Calculated properties

When ordered TaSi0.5Ge0.5 (Amm2, orthorhombic) is calculated with optB88-vdW (remark: doubtful: it relaxed to a cell whose proportions differ from the given one's by over 8%), the formation energy is -0.06 eV/atom.